Formula  Space group  Functional  Heat of formation [eV/atom]
Hf5TiSn2  I4/mmm  PET-OMat-S (machine-learned potential)  -0.24